First-principles data

- acac(ads) + H2O2(ads) → Hacac(ads) + OOH(ads) on Ir(111), Hacac: acetylacetone (enol), acac: acetylacetonate: RPBE//rev-vdW-DF2 (remark: not checked against measurements) reaction energy with each species adsorbed separately 0.15 eV
- Co (0001), bare, reaction [C2H5O]* + HfCl4 → Cl* + [C2H5O]HfCl3 at a full inhibitor layer of ethanol (bound by EtOH → C2H5O* + ½ H2; 5.4 per nm²), less one molecule per cell,, slab cell with a surface area of 1.47 nm²: rev-vdW-DF2//r2SCAN+rVV10 (remark: not checked against measurements; other bonds change too; the reference layer relaxed to a lower form) reaction energy before product desorption, relative to the separated reactants -1.58 eV, overall reaction energy, separated reactants to separated products -0.89 eV
- α-cristobalite SiO2(101) with 4.9 single silanols per nm², reaction O-Ru(EtCp)* + H2O + H2O → O-Ru(OH)* + EtCpH + H2O (co-reactant's ligand exchange; following O-H* + Ru(EtCp)(dmpd) → O-Ru(EtCp)* + Hdmpd; the grafted Ru is bonded to one O and one OH of the surface; dmpd = 2,4-dimethylpentadienyl), 1.63 nm² cell: ωB97M-V//r2SCAN+rVV10 (remark: not checked against measurements; other bonds change too) reaction energy ΔE, separated reactants → separated products 2.48 eV
- bond-breaking step that turns adsorbed SiHF into adsorbed SiH plus fluorine adatom on Ni/Si-terminated NiSi(111): optB88-vdW//rev-vdW-DF2 (remark: not checked against measurements) reaction energy with each species adsorbed separately -0.79 eV
- Al2O3 in the amorphous state, reaction Al-O + HCl → Al-Cl + H-O of one molecule with one Al-O bond, one representative bond, d(Al–O) = 1.77 Å, forming ∠Al–O–Al = 130° and 134°, attacked Al bound to 5 O, leaving O to 3 Al: r2SCAN+rVV10 (remark: this method missed its lab check on reaction energies; a learned potential made the glass; other bonds change too; the search is unsure in glasses with a metal; the molecule falls apart with no barrier; the attacked bond doesn't fully break; counted from a lower form of the glass) E(product) − E(empty glass) − E(free molecule) 2.12 eV
- surface reaction Al(N(CH3)2)3Cl(ads) → Al(N(CH3)2)3(ads) + Cl(ads) on aluminum-terminated γ-TiAl(110): r2SCAN+rVV10//rev-vdW-DF2 (remark: this method puts whole depositions too far uphill; the slab's lower magnetic state isn't used) reaction energy with each species adsorbed separately 0.15 eV
- adsorbate-free Ge(001)-(2×1), reaction 2 P (top layer) → P2(g) + a dimer vacancy (desorption of a group V dimer) at the two atoms of one dimer (bare P and bare P), lateral cell area of 2.56 nm²: rev-vdW-DF2//r2SCAN+rVV10 (remark: not checked against measurements) reaction energy ΔE_r to the isolated products 3.42 eV
- the reaction cyclo[C(CH2CH3)CH2CH2CH2CH]* → cyclo[C(CH2CH3)CH2CH2CHCH]* + H* on Al/Ni-terminated NiAl(110): rev-vdW-DF2 (remark: not checked against measurements) reaction energy with each species adsorbed separately 0.54 eV
- surface reaction CH3CNHCH_ads → CH3CNHC_ads + H_ads on single-crystal Ru(10-15): r2SCAN+rVV10//rev-vdW-DF2 (remark: not checked against measurements) reaction energy with each species adsorbed separately -0.76 eV
- hydrogenated amorphous silicon carbonitride (SiCN:H) with 39% H (modelled as Si36N22C28H54), reaction Si-CH3 + H2S → Si-SH + CH4 of one molecule with one Si-CH3 bond, at one 1.85 Å bond picked as typical, with the attacked Si bonded to 1 H, 2 N and 1 C, and the leaving C to 3 H and 1 Si at angles of 110°, 111° and 111° to the bond: r2SCAN+rVV10 (remark: this method missed its lab check on reaction energies; the glass is a bond-switching model) reaction energy (relative to the gas-phase molecule and pristine glass, by-product in the gas phase, negative if exothermic) -0.85 eV
- surface reaction W(OH)F4_ads → WOF4_ads + H_ads on single-crystal W(110): rev-vdW-DF2 (remark: this method puts whole depositions too far uphill) reaction energy with each species adsorbed separately -0.82 eV
- bond-breaking step that turns adsorbed AlI3 into adsorbed AlI2 plus iodine adatom on Al/Sc-terminated Al3Sc(111): rev-vdW-DF2 (remark: this method puts whole depositions too far uphill) reaction energy with each species adsorbed separately -0.07 eV